Crystal; Symmetry; System; Theory; Remark; Result
In2GaAl3Sb6; Pmm2; -; DD-r²SCANH; -; "calculated largest spacing between adjacent energy levels near the Fermi level 1.237 eV; calculated highest occupied to lowest unoccupied eigenvalue gap 1.237 eV"
monoclinic ordered In0.375Al0.625N; Cm; Pb_Al (site 4 of 5), 1/10 substitution; HLE17; doubtful: the moment doesn't fit the electron count, so bands are partly filled on this k-mesh; "calculated largest spacing between adjacent energy levels near the Fermi level 0.783 eV; calculated highest occupied to lowest unoccupied eigenvalue gap 0.000 eV"
orthorhombic Ba2Pd4SbBi3; C222; -; r2SCAN; -; "unit-cell edge length a 6.919 angstrom; unit-cell edge length b 6.937 angstrom; c lattice constant 10.87 angstrom"
rhombohedral SnGe8C; R3m; (11-20) slab, d_slab = 3.9 Å; HSE06; doubtful; calculated band gap 0.2 eV
trigonal Co2AlSi2; P-3m1; Ge_Al, 1/9 substitution; r2SCAN; -; "unit-cell edge length a 3.893 angstrom; c lattice constant 4.588 angstrom; average of the 6 shortest interatomic distances from the doping site 2.332 angstrom; relative change in mean atomic volume 0.076 %"
rhombohedral RhTe6I3; R-3c; Ir_Rh, 1/4 substitution; SCAN+rVV10; doubtful: it includes the strain energy of another functional's geometry; ΔE_sub 0.4 eV
tetragonal RuNi2Pt2Pd; I-4m2; -; PBEsol; -; "DOS within ~0.4 eV of EF 1.480 states/eV per atom; spin polarization P close to the Fermi level -5.11 %; shear modulus (VRH average) 100.9 GPa; Hill Young's modulus EH 268.1 GPa; Γ-point frequency of the computational cell's topmost phonon branch 245.2 cm⁻¹; maximum spin magnetic moment on a single atom 0.248 μB"
orthorhombic SrCaMnSe3; Cmcm; neutral Vac_Mn, 36-atom supercell, referenced to the pure elements; SevenNet-0 (machine-learned potential); not the ground state; formation enthalpy 1.1 eV
tetragonal ordered Hf0.5Ti2.5NbN4; I4/mmm; Mo_Ti (site 1 of 2), 1/10 substitution; vdW-DF-cx; -; DOS within ~0.4 eV of EF 0.437 states/eV per atom
MgIn2Ga9; P4/mmm; neutral In vacancy, 24-atom cell, from the pure elements; PBEsol; -; formation enthalpy 0.3 eV
orthorhombic Rb2Co2NiS4; Fmmm; (110) slab, d_slab = 4.9 Å; r²SCAN+rVV10; -; specific surface energy 0.8 J/m2
hexagonal ordered Cs0.5Rb0.5LaO2; P-6m2; neutral Vac_O (site 1 of 2), 32-atom supercell, referenced to the pure elements; r2SCAN; -; formation enthalpy 6.7 eV
orthorhombic CsTlCu2Cl4; I222; (100) slab, d_slab = 11.1 Å; HSE06; -; calculated minimum direct energy gap 4.360 eV
RhPtCu4; P4/mmm; -; PET-MAD-S 1.6 (machine-learned potential); -; volume per atom 13 Å^3/atom
trigonal CsNaPH; P3m1; (11-20) slab, d_slab = 20.3 Å; rMS-RPBEl; -; electron affinity χ 1.4 eV
monoclinic In2Ga4Te3S3; Cm; -; HSE06+D3; -; "unit-cell edge length a 17.15 angstrom; unit-cell edge length b 3.924 angstrom; c lattice constant 10.28 angstrom; calculated density 4.942 g/cm3; average nearest-neighbor distance ⟨dNN⟩ 2.484 angstrom; angle between the a and c axes of the conventional cell 106.4 degrees"
triclinic Nb3Rh7; P-1; neutral Nb_Rh (site 1 of 4), 30 atoms per supercell; r2SCAN; -; "mean outward displacement of first-shell atoms from the defect site 0.031 angstrom; maximum host-atom displacement 0.109 angstrom"
orthorhombic ScCoH3; Cmcm; -; HSE06; -; calculated band gap 0.0 eV
triclinic V2Pd8As; P-1; Au_Pd (next to 1 As), 1/24 substitution; optPBE-vdW; -; ΔE_sub 0.5 eV
InGe6Te8; R-3; sheet, 1 layer; HSE06; -; work function Φ 5.2 eV
ZrFe5Ga7; C2; neutral Ga vacancy (next to 4 Fe and 6 Ga), 26-atom cell, from the pure elements; r²SCAN+rVV10; doubtful: it includes the strain energy of another functional's geometry; formation enthalpy 1.5 eV
tetragonal MnCu4ZnAl2; P4/mmm; neutral Zn_Cu, 32-atom supercell, referenced to the pure elements; PBEsol; -; formation enthalpy 0.3 eV
trigonal LaAl2Si2; P-3m1; neutral Al_Si, 45-atom supercell, referenced to the pure elements; r²SCAN+SOC; -; formation enthalpy 0.8 eV
orthorhombic TaMoS4; Pmma; free-standing 2D crystal, thickness of 3 layers; vdW-DF3-opt2; -; work function Φ 6.2 eV
tetragonal ordered CuIn0.5Al0.5Te2; I-4; (100) slab, d_slab = 12.2 Å; HISS+SOC; -; ionization potential (IP) 5.4 eV
TiHf4NbC6; P3m1; P substituting for C (site 1 of 6), 1 in 24; HSE06; doubtful: it includes the strain energy of another functional's geometry; ΔE_sub 0.8 eV
trigonal ZrNbMoN3; P-3m1; neutral Mo_Nb, 48-atom supercell, referenced to the pure elements; PBEsol; -; formation enthalpy 1.8 eV
Y2PtTe; -; (11-20) film, about 12 Å thick (on the ordered crystal's own axes); MS-B86bl; doubtful: the average over energy may be far from the value at the Fermi level itself, and can even change the other way; DOS within ~0.2 eV of EF 0.375 states/eV per atom
MgTl2SiTe4; I-42m; neutral Te vacancy, 32-atom cell; TM; -; "calculated largest spacing between adjacent energy levels near the Fermi level 0.575 eV; calculated highest occupied to lowest unoccupied eigenvalue gap 0.575 eV"
trigonal TlCdCrCl6; P312; (11-20) slab, d_slab = 6.5 Å; PBEsol+DMFT; -; "maximum long-time d-shell magnetic moment in the paramagnetic phase 3.007 μB; largest instantaneous d-electron local moment 3.163 μB"
BaV2O6; C2/m; (010) surface, 3.7 Å film; PBEsol; -; specific surface energy 0.3 J/m2
tetragonal Cs2RuO2Cl4; I4/mmm; (100) slab, d_slab = 3.6 Å; PET-MAD-S 1.6 (machine-learned potential); -; specific surface energy 0.2 J/m2